DFT results

- Al4Se3S [P3m1]: PBE+D3(BJ) lattice constant a 3.684 Å, lattice constant c 16.12 Å, density 3.303 g/cm³, mean distance to the nearest neighbour 2.418 Å, shortest distance from Al to its first shell of neighbours 2.351 Å, longest distance from Al to its first shell of neighbours 2.566 Å